DFT results

Crystal	System	Theory	Result
intermediate in the aqueous cleavage of the Ge-N bond of Ge(OH)3-NH2 (a cluster model of the oxidised surface of a nitride of Ge) by HCl	3 further explicit waters, etchant at 1 mol/L, its parts already together, associative path; at this point: adduct	ωB97M-V/SMD//B3LYP-D4	Ge-N Wiberg bond order (bond to the leaving group) 0.50; intrinsic atomic orbital charge on the central Ge 1.60 e; intrinsic atomic orbital charge on the leaving N -0.75 e; Ge-Cl Wiberg bond order (new bond) 0.58
the first transition state in the aqueous cleavage of the Ge-N bond of Ge(OH)3-NHGe(OH)3 (a cluster model of the oxidised surface of a nitride of Ge) by H2O2 (keeping its O-O bond)	3 further explicit waters, etchant at 1 mol/L, associative path; at this point: Ge-O forms and H transfer	ωB97M-V/SMD//B3LYP-D4	Ge-N Wiberg bond order (bond to the leaving group) 0.78; intrinsic atomic orbital charge on the central Ge 1.67 e; intrinsic atomic orbital charge on the leaving N -1.08 e; Ge-O Wiberg bond order (forming bond) 0.35
second intermediate in the aqueous cleavage of the Ge-N bond of Ge(OH)3-NHGe(OH)3 (a cluster model of the oxidised surface of a nitride of Ge) by F⁻	3 further explicit waters, etchant at 1 mol/L, associative path; at this point: adduct	ωB97M-V/SMD//B3LYP-D4	Ge-N Wiberg bond order (bond to the leaving group) 0.47; intrinsic atomic orbital charge on the central Ge 1.74 e; intrinsic atomic orbital charge on the leaving N -0.90 e; Ge-F Wiberg bond order (new bond) 0.49
second transition state in the aqueous cleavage of the Ge-N bond of Ge(OH)3-NHGeH3 (a cluster model of germanium oxynitride) by HCl	3 further explicit waters, etchant at 1 mol/L, its parts already together, associative path; at this point: Ge-N breaks	ωB97M-V/SMD//B3LYP-D4	Ge-N Wiberg bond order (bond to the leaving group) 0.10; intrinsic atomic orbital charge on the central Ge 1.60 e; intrinsic atomic orbital charge on the leaving N -0.94 e